Calculated properties

Calculations on Os4Gd3Ge13 (Pm-3n) with r²SCAN yield an avg. Bader vol. (Gd) of 17.0 Å3, an avg. Bader vol. (Os) of 20.4 Å3 and an avg. Bader vol. (Ge) of 18.4 Å3.

With r²SCAN, we obtain for TiCaO3 (P4mm) a magnitude of the Ti quadrupole coupling constant of 12.8 MHz and a highest Ti NQR frequency of 2.74 MHz.

Calculations on HfMgSc (P4/nmm) with r²SCAN yield a ΔHf of -0.01 eV per atom.

With r²SCAN, we obtain for CoVSc (Imma) a magnitude of the V quadrupole coupling constant of 3.88 MHz, a highest V NQR frequency of 0.824 MHz, an EFG Vzz (Co) of -1.57 ×10²¹ V/m², a Co quadrupolar asymmetry parameter ηQ of 0.84, a magnitude of the Co quadrupole coupling constant of 15.9 MHz and a highest Co NQR frequency of 3.15 MHz.

Calculations on BaAlSi (P63/mmc) with r²SCAN yield a shortest Al–Si distance of 2.49 Å, a shortest Ba–Si distance of 3.59 Å and a shortest Ba–Al distance of 3.60 Å.

Calculations on Ru2TiHf3 (P4/mmm) with r²SCAN yield a calculated electronic band gap Eg with SOC included of 0.00 eV.

Calculations on Tl3Li2Br5 (Immm) with r2SCAN+rVV10 yield an electron band mass of 0.43 m_e.

Calculations on Pb3Fr2O6 (C2/m) with r²SCAN yield a distance to the convex hull of 79 meV/atom, a mass per unit volume of 8.40 g/cc and a SOC-corrected formation energy of -1.066 eV per atom.

With r²SCAN, we obtain for PtNi3 (P63/mmc) a total magnetic moment per atom of 0.70 μB per atom. When Ni0.75Pt0.25 (alloy) is measured, the saturation moment per atom is 0.44 μB.

With r²SCAN, we obtain for La3AuO6 (P2/m) an electron band mass of 1.40 m_e.

With HSE, we obtain for Cu3Ba2O4F2 (I4/mmm) a largest sphere-integrated Cu moment magnitude of 0.69 Bohr magnetons.

With r²SCAN, we obtain for AgLa2Ba (P4mm) a mean atomic volume of 37.8 Å³ per atom.

With HSE, we obtain for OsTl3Cs2O6 (C2/m) a largest sphere-integrated Os moment magnitude of 0.41 Bohr magnetons.

With r2SCAN+U+rVV10, we obtain for Mn5PbCl12 (C2/m) a total magnetic moment per atom of 0.28 μB per atom.

Calculations on ScCe2Rb3Te6 (C2/m) with r2SCAN+rVV10 yield an electron mass in a direction 3° away from the perpendicular to the b–c plane of 4.7 m_e, an electron effective mass along [010] of 4.8 m_e and a conduction-band effective mass at 3° from the c axis of 6.3 m_e.

Calculations on C22H26Cd2N8O18 (P-1) with r2SCAN+rVV10 yield a linear pressure coefficient of Eg of -79.3 meV/GPa, a calculated V(dE_g/dV) of 1.54 eV, a calculated dE_g^dir/d ln V of 1.43 eV and a bulk modulus of elasticity of 19.4 GPa.